Simulation summary

Within HSE, Sr2GaTaO6 (C2/m) is found to have a calculated electronic band gap of 5.74 eV. trigonal Cd3HgZn2Te6 (P3m1, No. 156) (pressurized to 0.5 GPa) was studied in HISS+SOC, where its calculated electronic band gap equals 1.14 eV.